Simulation summary

When orthorhombic ZrTe$_{3}$Se (Ama2, no. 40) is calculated with optB88-vdW, the cell volume per atom is 30.9 Å^3/atom.